Relaxed structures from a DFT study of Pt on Au's site at the coherent twin boundary on (111) in Au (Fm-3m)

They can include metastable forms, forms that only their symmetry keeps from distorting, and reference structures, such as a clean host or a free molecule. Many lattices were held, and may come from another functional. Learned potentials proposed many of the starting structures, and made any amorphous part.

A periodic cell with the fault and a point defect at one site (167 Au and 1 Pt atoms), relaxed in r2SCAN:
168
Lattice="8.7537 -5.054 0 0 10.108 0 0 0 33.4169" pbc="T T T"
Au 5.843 -3.373 2.366
Au 1.459 -0.842 2.361
Au 4.378 -0.843 2.358
Au 7.295 -0.841 2.358
Au 0 1.685 2.361
Au 2.911 1.681 2.366
Au 5.834 1.684 2.358
Au 1.459 4.213 2.358
Au 4.375 4.211 2.358
Au 7.295 4.212 2.361
Au 0 6.747 2.366
Au 2.92 6.738 2.358
Au 2.925 -1.689 4.736
Au 5.841 -1.687 4.742
Au 4.372 0.839 4.742
Au 7.294 0.848 4.742
Au 0 3.377 4.736
Au 2.912 3.367 4.742
Au 5.829 3.365 4.736
Au 1.46 5.902 4.742
Au 4.382 5.893 4.742
Au 7.306 -4.218 4.756
Au 1.447 0.836 4.756
Au 0 8.437 4.756
Au 4.378 -2.528 7.132
Au 7.309 -2.544 7.132
Pt 0 0 7.132
Au 2.896 -0.003 7.132
Au 5.836 0 7.132
Au 1.445 2.51 7.132
Au 4.376 2.526 7.132
Au 7.303 2.548 7.132
Au 0 5.055 7.132
Au 2.918 5.054 7.132
Au 5.858 5.051 7.132
Au 1.451 7.601 7.132
Au 7.306 -4.218 9.508
Au 2.925 -1.689 9.528
Au 5.841 -1.687 9.521
Au 1.447 0.836 9.508
Au 4.372 0.839 9.521
Au 7.294 0.848 9.521
Au 0 3.377 9.528
Au 2.912 3.367 9.521
Au 5.829 3.365 9.528
Au 1.46 5.902 9.521
Au 4.382 5.893 9.521
Au 0 8.437 9.508
Au 5.843 -3.373 11.897
Au 1.459 -0.842 11.903
Au 4.378 -0.843 11.906
Au 7.295 -0.841 11.906
Au 0 1.685 11.903
Au 2.911 1.681 11.897
Au 5.834 1.684 11.906
Au 1.459 4.213 11.906
Au 4.375 4.211 11.906
Au 7.295 4.212 11.903
Au 0 6.747 11.897
Au 2.92 6.738 11.906
Au 4.379 -2.528 14.287
Au 7.295 -2.527 14.289
Au 0 0 14.289
Au 2.918 0 14.289
Au 5.836 0 14.289
Au 1.459 2.527 14.289
Au 4.375 2.526 14.287
Au 7.295 2.527 14.289
Au 0 5.056 14.287
Au 2.918 5.054 14.289
Au 5.836 5.054 14.289
Au 1.459 7.581 14.289
Au 7.295 -4.212 16.674
Au 2.918 -1.685 16.674
Au 5.836 -1.684 16.674
Au 1.459 0.842 16.674
Au 4.377 0.842 16.674
Au 7.294 0.842 16.674
Au 0 3.37 16.674
Au 2.918 3.37 16.674
Au 5.836 3.369 16.674
Au 1.459 5.896 16.674
Au 4.377 5.896 16.674
Au 0 8.423 16.674
Au 5.836 -3.369 19.059
Au 1.459 -0.842 19.059
Au 4.377 -0.842 19.06
Au 7.295 -0.842 19.06
Au 0 1.685 19.059
Au 2.918 1.685 19.059
Au 5.836 1.685 19.06
Au 1.459 4.212 19.06
Au 4.377 4.212 19.06
Au 7.295 4.212 19.059
Au 0 6.739 19.059
Au 2.918 6.739 19.06
Au 4.377 -2.527 21.444
Au 7.295 -2.527 21.444
Au 0 0 21.443
Au 2.918 0 21.444
Au 5.836 0 21.444
Au 1.459 2.527 21.444
Au 4.377 2.527 21.444
Au 7.295 2.527 21.444
Au 0 5.054 21.444
Au 2.918 5.054 21.444
Au 5.836 5.054 21.444
Au 1.459 7.581 21.444
Au 7.295 -4.212 23.84
Au 2.918 -1.685 23.84
Au 5.836 -1.685 23.84
Au 1.459 0.842 23.84
Au 4.377 0.843 23.84
Au 7.295 0.842 23.84
Au 0 3.369 23.84
Au 2.918 3.369 23.84
Au 5.836 3.369 23.84
Au 1.459 5.896 23.84
Au 4.377 5.897 23.84
Au 0 8.424 23.84
Au 4.377 -2.527 26.236
Au 7.295 -2.527 26.236
Au 0 0 26.237
Au 2.918 0 26.236
Au 5.836 0 26.236
Au 1.459 2.527 26.236
Au 4.377 2.527 26.236
Au 7.295 2.527 26.236
Au 0 5.054 26.236
Au 2.918 5.054 26.236
Au 5.836 5.054 26.236
Au 1.459 7.581 26.236
Au 5.836 -3.369 28.622
Au 1.459 -0.842 28.621
Au 4.377 -0.842 28.621
Au 7.295 -0.842 28.621
Au 0 1.685 28.621
Au 2.918 1.685 28.622
Au 5.836 1.685 28.621
Au 1.459 4.212 28.621
Au 4.377 4.212 28.621
Au 7.295 4.212 28.621
Au 0 6.739 28.622
Au 2.918 6.739 28.621
Au 7.295 -4.212 31.007
Au 2.918 -1.685 31.007
Au 5.836 -1.684 31.007
Au 1.459 0.842 31.007
Au 4.377 0.842 31.007
Au 7.294 0.842 31.007
Au 0 3.37 31.007
Au 2.918 3.37 31.007
Au 5.836 3.369 31.007
Au 1.459 5.896 31.007
Au 4.377 5.896 31.007
Au 0 8.423 31.007
Au 4.379 -2.528 33.393
Au 7.295 -2.527 33.391
Au 0 0 33.392
Au 2.918 0 33.391
Au 5.836 0 33.392
Au 1.459 2.527 33.391
Au 4.375 2.526 33.393
Au 7.295 2.527 33.391
Au 0 5.056 33.393
Au 2.918 5.054 33.392
Au 5.836 5.054 33.391
Au 1.459 7.581 33.391

A periodic cell with the fault and a point defect at one site (167 Au and 1 Pt atoms), relaxed in r2SCAN:
168
Lattice="8.7537 -5.054 0 0 10.108 0 0 0 33.4169" pbc="T T T"
Au 4.392 -0.851 2.349
Au 1.459 4.229 2.349
Au 7.28 4.203 2.349
Au 1.459 -0.83 2.372
Au 7.305 -0.844 2.36
Au 0.011 1.678 2.372
Au 2.907 1.678 2.372
Au 5.829 1.677 2.36
Au 8.75 1.694 2.36
Au 4.367 4.21 2.36
Au 2.922 6.748 2.36
Au 5.842 6.731 2.36
Au 7.315 -4.212 4.736
Au 2.908 -1.667 4.736
Au 5.836 -1.685 4.735
Pt 1.459 0.842 4.726
Au 4.357 0.842 4.736
Au 7.295 0.842 4.737
Au 0.011 3.352 4.736
Au 2.907 3.352 4.736
Au 5.836 3.369 4.735
Au 1.459 5.896 4.735
Au 4.377 5.896 4.737
Au 0.01 8.441 4.736
Au 7.277 -2.517 7.132
Au 0.015 0.009 7.107
Au 2.903 0.009 7.107
Au 5.828 0.007 7.125
Au 8.752 -0.011 7.125
Au 1.459 2.509 7.107
Au 4.394 2.537 7.132
Au 7.305 2.531 7.125
Au 2.92 5.043 7.125
Au 5.844 5.061 7.125
Au 1.459 7.561 7.132
Au 4.367 7.584 7.125
Au 2.919 -1.679 9.513
Au 5.837 -1.685 9.522
Au 1.459 0.842 9.518
Au 4.373 0.839 9.513
Au 7.295 0.842 9.518
Au 0.005 3.368 9.513
Au 2.913 3.368 9.513
Au 5.834 3.368 9.522
Au 8.753 3.375 9.513
Au 1.459 5.898 9.522
Au 4.377 5.896 9.518
Au 7.299 5.893 9.513
Au 5.837 -3.371 11.902
Au 1.459 -0.843 11.901
Au 4.377 -0.843 11.903
Au 7.296 -0.842 11.902
Au 0 1.685 11.901
Au 2.918 1.685 11.901
Au 5.835 1.683 11.902
Au 1.459 4.212 11.903
Au 4.375 4.212 11.902
Au 7.294 4.211 11.903
Au -0.001 6.74 11.902
Au 2.919 6.74 11.902
Au 4.377 -2.528 14.289
Au 7.295 -2.527 14.287
Au 0 0 14.288
Au 2.918 0 14.288
Au 5.836 0.001 14.289
Au 1.459 2.527 14.288
Au 4.377 2.527 14.287
Au 7.295 2.526 14.289
Au -0.001 5.054 14.289
Au 2.919 5.054 14.289
Au 5.836 5.055 14.289
Au 1.459 7.581 14.287
Au 7.295 -4.212 16.674
Au 2.918 -1.685 16.674
Au 5.836 -1.685 16.673
Au 1.459 0.842 16.673
Au 4.377 0.842 16.674
Au 7.295 0.842 16.675
Au 0 3.369 16.674
Au 2.918 3.369 16.674
Au 5.836 3.369 16.673
Au 1.459 5.897 16.673
Au 4.377 5.896 16.675
Au 0 8.423 16.674
Au 5.836 -3.369 19.06
Au 1.459 -0.842 19.06
Au 4.377 -0.842 19.06
Au 7.295 -0.843 19.06
Au 0 1.685 19.06
Au 2.918 1.685 19.06
Au 5.836 1.685 19.06
Au 1.459 4.212 19.06
Au 4.377 4.211 19.06
Au 7.295 4.212 19.06
Au 0 6.739 19.06
Au 2.918 6.739 19.06
Au 4.377 -2.527 21.446
Au 7.295 -2.527 21.446
Au 0 0 21.447
Au 2.918 0 21.447
Au 5.836 0 21.446
Au 1.459 2.527 21.447
Au 4.377 2.527 21.446
Au 7.295 2.527 21.446
Au 0 5.054 21.446
Au 2.918 5.054 21.446
Au 5.836 5.054 21.446
Au 1.459 7.581 21.446
Au 7.295 -4.211 23.844
Au 2.917 -1.685 23.844
Au 5.835 -1.684 23.843
Au 1.459 0.842 23.845
Au 4.377 0.843 23.844
Au 7.295 0.842 23.844
Au 0 3.369 23.844
Au 2.918 3.369 23.844
Au 5.836 3.37 23.843
Au 1.459 5.896 23.843
Au 4.377 5.896 23.844
Au 0 8.423 23.844
Au 4.377 -2.527 26.24
Au 7.295 -2.527 26.242
Au 0 0 26.242
Au 2.918 0 26.242
Au 5.836 0 26.24
Au 1.459 2.527 26.242
Au 4.377 2.527 26.242
Au 7.295 2.527 26.24
Au 0 5.054 26.24
Au 2.918 5.054 26.24
Au 5.836 5.054 26.24
Au 1.459 7.581 26.242
Au 5.836 -3.37 28.625
Au 1.459 -0.842 28.627
Au 4.378 -0.843 28.627
Au 7.295 -0.842 28.625
Au 0 1.684 28.627
Au 2.918 1.684 28.627
Au 5.836 1.684 28.625
Au 1.459 4.213 28.627
Au 4.377 4.212 28.625
Au 7.294 4.211 28.627
Au 0 6.739 28.625
Au 2.918 6.739 28.625
Au 7.295 -4.212 31.011
Au 2.918 -1.684 31.011
Au 5.84 -1.687 31.013
Au 1.459 0.842 31.013
Au 4.376 0.842 31.011
Au 7.295 0.842 31.009
Au 0.001 3.369 31.011
Au 2.917 3.369 31.011
Au 5.832 3.367 31.013
Au 1.459 5.901 31.013
Au 4.377 5.896 31.009
Au 0 8.424 31.011
Au 4.381 -2.529 33.389
Au 7.305 -2.533 33.405
Au 2.919 -0.001 33.397
Au 5.84 -0.002 33.389
Au 1.459 2.528 33.397
Au 4.367 2.521 33.405
Au 7.291 2.525 33.389
Au 0 5.059 33.389
Au 2.918 5.059 33.389
Au 5.832 5.052 33.389
Au 8.753 5.053 33.397
Au 1.459 7.592 33.405

A periodic cell with the fault and a point defect at one site (167 Au and 1 Pt atoms), relaxed in r2SCAN:
168
Lattice="8.7537 -5.054 0 0 10.108 0 0 0 33.4169" pbc="T T T"
Au 5.836 -3.369 2.354
Au 1.469 -0.824 2.353
Au 4.367 -0.824 2.353
Au 7.295 -0.842 2.353
Au 0.021 1.685 2.353
Pt 2.918 1.685 2.353
Au 5.815 1.685 2.353
Au 1.469 4.194 2.353
Au 4.367 4.194 2.353
Au 7.295 4.212 2.353
Au 0 6.739 2.354
Au 2.918 6.739 2.353
Au 7.299 -4.208 4.732
Au 5.831 -1.683 4.732
Au 8.747 -1.681 4.737
Au 1.471 0.849 4.716
Au 4.365 0.849 4.716
Au 7.291 0.846 4.732
Au 2.918 3.356 4.716
Au 5.843 3.373 4.737
Au 1.458 5.891 4.732
Au 4.378 5.891 4.732
Au 0.005 8.425 4.732
Au 2.918 8.415 4.737
Au 7.293 -2.525 7.128
Au 0.007 0.004 7.118
Au 2.918 0 7.123
Au 5.829 0.004 7.118
Au 8.751 0 7.128
Au 1.459 2.527 7.123
Au 4.377 2.527 7.123
Au 7.296 2.529 7.128
Au 2.918 5.046 7.118
Au 5.838 5.054 7.128
Au 1.46 7.579 7.128
Au 4.376 7.579 7.128
Au 7.295 -4.212 9.52
Au 2.918 -1.685 9.522
Au 5.836 -1.684 9.52
Au 1.459 0.843 9.52
Au 4.376 0.843 9.52
Au 7.294 0.842 9.52
Au 0 3.37 9.522
Au 2.918 3.369 9.52
Au 5.836 3.37 9.522
Au 1.46 5.896 9.52
Au 4.376 5.896 9.52
Au 0 8.424 9.52
Au 5.836 -3.369 11.906
Au 1.459 -0.842 11.906
Au 4.377 -0.842 11.906
Au 7.295 -0.842 11.907
Au 0 1.685 11.906
Au 2.918 1.685 11.906
Au 5.836 1.685 11.906
Au 1.459 4.212 11.906
Au 4.377 4.212 11.906
Au 7.295 4.212 11.907
Au 0 6.739 11.906
Au 2.918 6.739 11.907
Au 4.377 -2.527 14.292
Au 7.295 -2.527 14.292
Au 0 0 14.292
Au 2.918 0 14.291
Au 5.836 0 14.292
Au 1.459 2.527 14.291
Au 4.377 2.527 14.291
Au 7.295 2.527 14.292
Au 0 5.054 14.292
Au 2.918 5.054 14.292
Au 5.836 5.054 14.292
Au 1.459 7.581 14.292
Au 7.295 -4.212 16.677
Au 2.918 -1.685 16.677
Au 5.836 -1.684 16.677
Au 1.459 0.842 16.676
Au 4.377 0.842 16.676
Au 7.295 0.842 16.677
Au 0 3.369 16.677
Au 2.918 3.369 16.676
Au 5.836 3.369 16.677
Au 1.459 5.896 16.677
Au 4.377 5.896 16.677
Au 0 8.424 16.677
Au 5.836 -3.369 19.062
Au 1.459 -0.842 19.062
Au 4.377 -0.842 19.062
Au 7.295 -0.842 19.062
Au 0 1.685 19.062
Au 2.918 1.685 19.062
Au 5.836 1.685 19.062
Au 1.459 4.212 19.062
Au 4.377 4.212 19.062
Au 7.295 4.212 19.062
Au 0 6.739 19.062
Au 2.918 6.739 19.062
Au 4.377 -2.527 21.447
Au 7.295 -2.527 21.447
Au 0 0 21.446
Au 2.918 0 21.447
Au 5.836 0 21.446
Au 1.459 2.527 21.447
Au 4.377 2.527 21.447
Au 7.295 2.527 21.447
Au 0 5.054 21.447
Au 2.918 5.054 21.446
Au 5.836 5.054 21.447
Au 1.459 7.581 21.447
Au 7.295 -4.212 23.842
Au 2.918 -1.685 23.843
Au 5.836 -1.684 23.842
Au 1.459 0.842 23.843
Au 4.377 0.842 23.843
Au 7.295 0.842 23.842
Au 0 3.369 23.843
Au 2.918 3.37 23.843
Au 5.836 3.369 23.843
Au 1.459 5.896 23.842
Au 4.377 5.896 23.842
Au 0 8.424 23.842
Au 4.377 -2.527 26.239
Au 7.295 -2.527 26.239
Au 0 0 26.24
Au 2.918 0 26.239
Au 5.836 0 26.24
Au 1.459 2.527 26.239
Au 4.377 2.527 26.239
Au 7.295 2.527 26.239
Au 0 5.054 26.239
Au 2.918 5.054 26.24
Au 5.836 5.054 26.239
Au 1.459 7.581 26.239
Au 5.836 -3.369 28.624
Au 1.459 -0.842 28.625
Au 4.377 -0.842 28.625
Au 7.297 -0.844 28.626
Au 0 1.684 28.625
Au 2.918 1.685 28.626
Au 5.835 1.684 28.625
Au 1.459 4.211 28.625
Au 4.376 4.211 28.625
Au 7.293 4.21 28.626
Au 0 6.739 28.624
Au 2.918 6.741 28.626
Au 2.918 -1.677 31.017
Au 5.838 -1.685 31.007
Au 1.459 0.842 31.012
Au 4.377 0.842 31.012
Au 7.296 0.841 31.007
Au 0.007 3.365 31.017
Au 2.918 3.369 31.012
Au 5.829 3.365 31.017
Au 8.752 3.369 31.007
Au 1.459 5.898 31.007
Au 4.377 5.898 31.007
Au 7.293 5.895 31.007
Au 4.378 -2.522 33.392
Au 7.299 -2.531 33.392
Au 2.918 0.013 33.407
Au 5.843 -0.004 33.386
Au 1.47 2.521 33.407
Au 4.366 2.521 33.407
Au 7.291 2.523 33.392
Au 8.747 5.05 33.386
Au 0.005 5.052 33.392
Au 2.918 5.062 33.386
Au 5.831 5.052 33.392
Au 1.458 7.586 33.392

A periodic cell with the fault and a point defect at one site (167 Au and 1 Pt atoms), relaxed in r2SCAN:
168
Lattice="8.7537 -5.054 0 0 10.108 0 0 0 33.4169" pbc="T T T"
Au 1.447 -0.836 2.331
Au 4.372 -0.837 2.346
Au 7.293 -0.85 2.346
Au 0 1.671 2.331
Au 5.843 1.687 2.346
Au 1.461 4.204 2.346
Au 4.382 4.217 2.346
Au 7.307 4.218 2.331
Au 2.911 6.741 2.346
Au 5.826 -3.363 2.354
Au 2.928 1.691 2.354
Au 0 6.727 2.354
Au 7.295 -4.212 4.727
Au 2.909 -1.68 4.72
Au 5.833 -1.684 4.733
Au 1.459 0.842 4.727
Au 4.379 0.844 4.733
Au 7.295 0.84 4.733
Au 0 3.359 4.72
Au 2.92 3.37 4.733
Au 5.845 3.374 4.72
Au 1.459 5.894 4.733
Au 4.375 5.898 4.733
Au 0 8.423 4.727
Au 4.374 -2.525 7.124
Au 7.295 -2.527 7.126
Au 0 0 7.124
Au 2.918 0 7.126
Au 5.836 0 7.126
Au 1.459 2.527 7.126
Au 4.38 2.529 7.124
Au 7.295 2.527 7.126
Au 0 5.05 7.124
Au 2.918 5.054 7.126
Au 5.836 5.054 7.126
Au 1.459 7.581 7.126
Au 7.295 -4.212 9.522
Au 2.917 -1.684 9.523
Au 5.835 -1.685 9.523
Au 1.459 0.842 9.522
Au 4.377 0.843 9.523
Au 7.295 0.842 9.523
Au 0 3.369 9.523
Au 2.918 3.369 9.523
Au 5.836 3.37 9.523
Au 1.459 5.896 9.523
Au 4.377 5.897 9.523
Au 0 8.423 9.522
Au 5.836 -3.369 11.908
Au 1.459 -0.842 11.908
Au 4.377 -0.842 11.909
Au 7.295 -0.843 11.909
Au 0 1.685 11.908
Au 2.918 1.685 11.908
Au 5.836 1.685 11.909
Au 1.459 4.211 11.909
Au 4.377 4.212 11.909
Au 7.295 4.212 11.908
Au 0 6.739 11.908
Au 2.918 6.739 11.909
Au 4.377 -2.527 14.295
Au 7.295 -2.527 14.294
Au 0 0 14.294
Au 2.918 0 14.294
Au 5.836 0 14.294
Au 1.459 2.527 14.294
Au 4.377 2.527 14.295
Au 7.295 2.527 14.294
Au 0 5.054 14.295
Au 2.918 5.054 14.294
Au 5.836 5.054 14.294
Au 1.459 7.581 14.294
Au 7.295 -4.212 16.679
Au 2.918 -1.685 16.679
Au 5.836 -1.685 16.679
Au 1.459 0.842 16.679
Au 4.377 0.842 16.679
Au 7.295 0.843 16.679
Au 0 3.369 16.679
Au 2.918 3.369 16.679
Au 5.836 3.369 16.679
Au 1.459 5.897 16.679
Au 4.377 5.896 16.679
Au 0 8.424 16.679
Au 5.836 -3.369 19.063
Au 1.459 -0.842 19.064
Au 4.377 -0.843 19.064
Au 7.295 -0.842 19.064
Au 0 1.685 19.064
Au 2.918 1.685 19.063
Au 5.835 1.685 19.064
Au 1.459 4.212 19.064
Au 4.377 4.211 19.064
Au 7.295 4.212 19.064
Au 0 6.739 19.063
Au 2.918 6.739 19.064
Au 4.377 -2.527 21.449
Au 7.295 -2.527 21.448
Au 0 0 21.448
Au 2.918 0 21.448
Au 5.836 0 21.447
Au 1.459 2.527 21.448
Au 4.377 2.527 21.449
Au 7.295 2.527 21.448
Au 0 5.054 21.449
Au 2.918 5.054 21.447
Au 5.836 5.054 21.448
Au 1.459 7.581 21.448
Au 7.295 -4.212 23.844
Au 2.919 -1.685 23.846
Au 5.836 -1.684 23.844
Au 1.459 0.842 23.844
Au 4.377 0.842 23.844
Au 7.295 0.842 23.844
Au 0 3.37 23.846
Au 2.918 3.37 23.844
Au 5.835 3.369 23.846
Au 1.459 5.896 23.844
Au 4.377 5.896 23.844
Au 0 8.424 23.844
Au 4.38 -2.529 26.242
Au 7.295 -2.527 26.241
Au 0 0 26.242
Au 2.917 0 26.241
Au 5.836 0 26.24
Au 1.458 2.527 26.241
Au 4.374 2.525 26.242
Au 7.295 2.528 26.241
Au 0 5.058 26.242
Au 2.918 5.054 26.24
Au 5.836 5.054 26.241
Au 1.459 7.582 26.241
Au 5.845 -3.374 28.634
Au 1.459 -0.842 28.628
Au 4.379 -0.844 28.622
Au 7.295 -0.84 28.622
Au 0 1.685 28.628
Au 2.909 1.68 28.634
Au 5.833 1.684 28.622
Au 1.459 4.214 28.622
Au 4.375 4.21 28.622
Au 7.295 4.212 28.628
Au 0 6.749 28.634
Au 2.921 6.738 28.622
Au 7.307 -4.218 31.024
Au 2.928 -1.691 31
Au 5.843 -1.687 31.008
Au 1.447 0.836 31.024
Au 4.372 0.837 31.008
Au 7.293 0.849 31.008
Au 0 3.381 31
Au 2.911 3.367 31.008
Au 5.826 3.363 31
Au 1.461 5.903 31.008
Au 4.382 5.891 31.008
Au 0 8.437 31.024
Au 4.377 -2.527 33.385
Au 7.305 -2.545 33.385
Pt 0 0 33.386
Au 2.897 0 33.385
Au 5.836 0 33.385
Au 1.449 2.509 33.385
Au 4.377 2.527 33.385
Au 7.305 2.545 33.385
Au 0 5.054 33.385
Au 2.918 5.054 33.385
Au 5.857 5.054 33.385
Au 1.449 7.599 33.385
